First-principles data

compound & symmetry & functional & result \\
\hline
Cr3Si-type Ta3Pt & - & r2SCAN & ρ 17.74 g cm⁻³; average distance from each atom to its closest neighbor 2.661 Å; lattice constant a 5.169 Å; mean distance d_avg of the 14 nearest atoms from the Ta site 3.004 Å \\
ordered Ba0.5Ca0.5 & Pm-3m & r2SCAN & ρ 2.697 g cm⁻³; average distance from each atom to its closest neighbor 4.140 Å; lattice constant a 4.780 Å; mean distance d_avg of the 8 nearest atoms from the Ca site 4.140 Å \\
Mg3ZnSTe3 & R3m & r2SCAN & ρ 3.892 g cm⁻³; average distance from each atom to its closest neighbor 2.615 Å; lattice constant a 4.360 Å; c-axis lattice parameter 43.01 Å; mean distance d_avg of the 4 nearest atoms from the Mg site 2.687 Å \\
IrNiGe2 & Pmc21 & r2SCAN & ρ 11.36 g cm⁻³; average distance from each atom to its closest neighbor 2.390 Å; lattice constant a 3.524 Å; lattice constant b 6.027 Å; c-axis lattice parameter 5.455 Å; mean distance d_avg of the 10 nearest atoms from the Ir site 2.661 Å \\
PbCdSSe & P3m1 & r2SCAN & ρ 6.280 g cm⁻³; average distance from each atom to its closest neighbor 2.633 Å; lattice constant a 4.269 Å; c-axis lattice parameter 7.216 Å; mean distance d_avg of the 4 nearest atoms from the Cd site 2.644 Å \\
ScCoNi2B2 & Cccm & r2SCAN & ρ 6.594 g cm⁻³; average distance from each atom to its closest neighbor 2.174 Å; lattice constant a 4.834 Å; lattice constant b 8.329 Å; c-axis lattice parameter 6.077 Å; mean Co–neighbor distance (4 nearest neighbors) 2.054 Å \\
Pb2ZnSnTe4 & P4mm & r2SCAN & ρ 7.235 g cm⁻³; average distance from each atom to its closest neighbor 2.969 Å; lattice constant a 4.510 Å; c-axis lattice parameter 12.51 Å; mean distance d_avg of the 6 nearest atoms from the Zn site 3.067 Å \\
mercury(II) fluoride (HgF2) & P3m1 & r²SCAN+rVV10 & ρ 9.553 g cm⁻³; average distance from each atom to its closest neighbor 2.324 Å; lattice constant a 3.725 Å; c-axis lattice parameter 10.35 Å; mean distance d_avg of the 3 nearest atoms from the F site 2.327 Å \\
Ti2MoPt & Fm-3m & r2SCAN & ρ 10.49 g cm⁻³; average distance from each atom to its closest neighbor 2.709 Å; lattice constant a 6.257 Å; mean distance d_avg of the 8 nearest atoms from the Ti site 2.709 Å \\
PbTiF6 & Fm-3m & HSE06 & ρ 3.764 g cm⁻³; average distance from each atom to its closest neighbor 1.942 Å; lattice constant a 8.668 Å; mean distance d_avg of the 6 nearest atoms from the Pb site 2.467 Å \\
MgTiAgIn & P4mm & r2SCAN & ρ 6.464 g cm⁻³; average distance from each atom to its closest neighbor 2.873 Å; lattice constant a 3.093 Å; c-axis lattice parameter 7.919 Å; mean distance d_avg of the 12 nearest atoms from the Ag site 2.928 Å \\
ZrCo2BSi & I4mm & r2SCAN & ρ 7.040 g cm⁻³; average distance from each atom to its closest neighbor 2.231 Å; lattice constant a 3.603 Å; c-axis lattice parameter 9.011 Å; mean distance d_avg of the 16 nearest atoms from the Zr site 2.829 Å \\